First-principles data

ZnSiSb2 [I-42d], (110) surface, ending in ZnSiSb2 over ZnSiSb2
functional: r²SCAN+rVV10
surface energy σ: 0.8 J/m^2